Simulation summary

[DFT (PBEsol)] (101)-oriented alpha-cristobalite SiO2 with 4.9 Q3 Si-OH surface sites per nm², band of the antisymmetric N-C stretch of CH3 bonded to N (mixed with the rock of CH3 bonded to N; the higher in wavenumber of 2 such; one mode per cell) at the reacting site after the step O-HfCl3* + Me2NNH2 → O-HfCl2(NHNMe2)* + HCl (earlier: HfCl4 binds at O-H and loses Cl as HCl), 1.6 nm² cell (remark: the product may have lower forms): mean length of the stretching bonds = 1.465 Å